At the r²SCAN level, the point defect P_S (site 2 of 6) in Mo₃SnS₆Se₂ (No. 156) (substitution level 1/18) shows a density of states within about 0.4 eV of the Fermi level of 0.113 states/eV per atom.
At the GGA-PBEsol level, a neutral Mo vacancy (next to 4 Mo and 4 Nb) in Nb7Mo5 (Cmmm) (24-atom cell) shows a density of states within about 0.4 eV of the Fermi level of 0.938 states/eV per atom.